1. Ni2GaGe [#4]: r²SCAN crystallographic density D_x 8.71 g cm⁻³, decomposition energy (negative if stable) 61 meV per atom, E_coh per atom 4.28 eV atom⁻¹, D(E_F) 0.42 per eV per atom
2. Lu3BiS6 [#12]: r2SCAN+rVV10 crystallographic density D_x 6.24 g cm⁻³, decomposition energy (negative if stable) 102 meV per atom, E_coh per atom 5.24 eV atom⁻¹
3. elpasolite Cs2NaScF6 [#225]: r²SCAN crystallographic density D_x 4.34 g cm⁻³, decomposition energy (negative if stable) -33 meV per atom, E_coh per atom 4.75 eV atom⁻¹
4. Mg3In36CrN40 [#6], no spin: r²SCAN crystallographic density D_x 6.51 g cm⁻³, E_coh per atom 3.73 eV atom⁻¹
5. Ca16Si7PoO32 [Pm]: PBE0 crystallographic density D_x 3.30 g cm⁻³, decomposition energy (negative if stable) 24 meV per atom
6. Sc3Hf2B4N3 [#186]: PBEsol crystallographic density D_x 7.64 g cm⁻³, decomposition energy (negative if stable) 41 meV per atom, D(E_F) 0.16 per eV per atom
7. NbCoCuIn [#216]: r²SCAN crystallographic density D_x 9.25 g cm⁻³, decomposition energy (negative if stable) 90 meV per atom, E_coh per atom 4.37 eV atom⁻¹, D(E_F) 0.16 per eV per atom
8. MgMn8Al5S [I4/mmm]: r²SCAN crystallographic density D_x 4.80 g cm⁻³, decomposition energy (negative if stable) 149 meV per atom, E_coh per atom 3.53 eV atom⁻¹, D(E_F) 0.52 per eV per atom
9. CuMgTeSe3O10 [#1]: r2SCAN+rVV10 crystallographic density D_x 4.69 g cm⁻³, decomposition energy (negative if stable) 38 meV per atom, E_coh per atom 3.98 eV atom⁻¹
10. NbW2O8 [#19]: r2SCAN+U crystallographic density D_x 6.41 g cm⁻³, decomposition energy (negative if stable) 26 meV per atom
11. LaCuGe3 [#10]: r²SCAN crystallographic density D_x 6.92 g cm⁻³, decomposition energy (negative if stable) 46 meV per atom, E_coh per atom 4.39 eV atom⁻¹, D(E_F) 0.22 per eV per atom
12. CmC2 [#63]: r²SCAN crystallographic density D_x 11.57 g cm⁻³, decomposition energy (negative if stable) 63 meV per atom, E_coh per atom 6.51 eV atom⁻¹, D(E_F) 0.16 per eV per atom